| crystal | symmetry | method | remark | magnetic moment [μB per atom] |
|---|---|---|---|---|
| Dy3GaS6 | Cmc21 | HSE06+D3 | 4f moments left out | 0.00 |
| Sc3IrAg2 | P-3m1, No. 164 | DFT (r2SCAN) | - | 0.00 |
| RbLiO | Pnma, No. 62 | rev-vdW-DF2 | - | 0.00 |
| ZnAu2O4 | I41/amd | r2SCAN+U | - | 0.00 |
| GeSiTe3 | R3, No. 146 | rev-vdW-DF2 | - | 0.00 |
| Ti3ZnO | Pm-3m, No. 221 | DFT (PBEsol) | - | 0.00 |
| Hf2Ti2C3 | C2/m, No. 12 | r2SCAN+rVV10 | - | 0.00 |
| Li2B2S5 | Cmcm, No. 63 | DFT (r2SCAN) | - | 0.00 |